r²SCAN+rVV10 gives a short-circuited W(110)/ZrO2(001)/W(110) capacitor with a polar Pca2_1 film (8 cation planes thick, bcc W strained to fit the film, abrupt single-domain model, polarization counted from cubic fluorite, at the interface that the polarization points toward) (remark: not checked against measurements) an areal density of contacts from the film's O to the electrode's W of 8.8 per nm², a shortest length of contacts from the film's O to the electrode's W of 2.01 Å, a mean length of contacts from the film's O to the electrode's W of 2.08 Å, an areal density of contacts from the film's Zr to the electrode's W of 28.8 per nm², a shortest length of contacts from the film's Zr to the electrode's W of 2.84 Å and a mean length of contacts from the film's Zr to the electrode's W of 3.26 Å.